| compound | symmetry | functional | remark | E_form [eV per atom] |
|---|---|---|---|---|
| Ti2Rh2GaAl | P-6m2 | HSE06 | - | -0.89 |
| LaAsSb | #129 | r2SCAN | - | -1.03 |
| In₃Al₂PSb₄ | #5 | MACE-MPA-0+D3(BJ) (machine-learned potential) | - | -0.11 |
| Ta2CrGe3C6 | P3m1 | HSE06 | - | 0.37 |
| HfPdMnGa | #216 | optB88-vdW | doubtful: it includes the strain energy of another functional's geometry | -0.36 |
| Sn2BiAsSe5 | Cmc21 | PET-OMAD-S (machine-learned potential) | - | -0.24 |
| Cd2BiPSe6 | Cmc21 | r2SCAN | doubtful: it includes the strain energy of another functional's geometry | -0.32 |
| Be2AlGaSi2P6 | P1 | HSE06 | - | -0.47 |
| MgIn₂SnN₄ | #25 | vdW-DF3-opt1 | doubtful: it includes the strain energy of another functional's geometry | -0.19 |
| PtIrGeSi | #6 | PBEsol | - | -0.62 |
| Ti₄Co₂AuIn₄ | #10 | BEEF-vdW | - | -0.24 |
| Y₂GaInN₄ | #65 | optB88-vdW | doubtful: it includes the strain energy of another functional's geometry | -1.06 |